Computed values

With DD-r2SCAN, we obtain for interstitial C in 3C-SiC [F-43m] (M_tot = 1 μ_B at q = +1, M_tot = 2 μ_B at q = 0) (remark: the spin is unsure) a generalized coordinate change ΔQ, charge states +1/0 of 0.98 amu^½ Å and a maximum atomic displacement between charge states +1 and 0 of 0.07 angstrom.
With HSE06 hybrid DFT, we obtain for a B interstitial defect in α-quartz SiO2 [P3221] (net spin moment: 1 μB for charge +2, 0 μB for charge +1, metastable defect configuration for charge +1) (remark: one charge is never the lowest (negative U)) a generalized coordinate change ΔQ, charge states +2/+1 of 6.79 amu^½ Å and a maximum atomic displacement between charge states +2 and +1 of 0.73 angstrom.
Calculations on the complex formed by a substitutional Al impurity and a substitutional Te impurity in Si (M_tot = 0 μ_B at q = +1, M_tot = 1 μ_B at q = 0) with HSE06 hybrid DFT (remark: depends on the cell's size) yield a generalized coordinate change ΔQ, charge states +1/0 of 0.84 amu^½ Å and a maximum atomic displacement between charge states +1 and 0 of 0.06 angstrom.